* amorphous indium zinc oxide with an atomic In:Zn ratio of 5:1, In atom (bonded to 6 O; 2.55 Å from the defect) at interstitial H (charge +1; as a hydroxyl; nearest metals In at 2.4 Å, In at 2.6 Å, Zn at 2.8 Å, In at 2.8 Å and In at 2.8 Å): HSE06 on r²SCAN geometries (remark: such values missed their lab check, which had only other elements; a learned potential made the glass; the sign means little, as η is near 1) quadrupole coupling C_Q of ¹¹⁵In -316 MHz